{"formula": "Mg3In4Sn4", "sg": "C2/m", "xc": "DFT-r2SCAN", "unscreened plasma energy of free electrons [eV]": 6.52, "least unscreened plasma energy over polarisations [eV]": 5.49, "lowest plasmon [eV]": 12.22, "plasmonic quality −ε1/ε2 at 633 nm": 1.6, "sunlight absorbed by an opaque piece [%]": 17, "daylight through a 10 nm film [%]": 17}